First-principles data

Formula; System; Theory; Remark; Isotropic ¹H HFCC [MHz]; ¹H hyperfine coupling tensor principal component (smallest in magnitude) [MHz]; ¹H hyperfine coupling tensor principal component (intermediate in magnitude) [MHz]; Principal value of A(¹H) with the largest magnitude [MHz]
amorphous InGaZnO4 of low density (4.75 g/cm³); "H atom (neighbours Ga at 1.61 Å (which has 3 O), Zn at 1.74 Å (3 O); nearest O at 2.77 and 2.81 Å) at an O vacancy holding one H (charge 0; as H on metal; the missing O was bonded to 1 Ga and 3 Zn; nearest metals Ga at 1.6 Å, Zn at 1.8 Å, Zn at 2.2 Å, Zn at 3.7 Å and Zn at 3.8 Å)"; HSE06 on r2SCAN geometries; "not checked against measurements; a learned potential made the glass; this form is never the stable one in HSE06"; 2; 0.7; 1.1; 4.2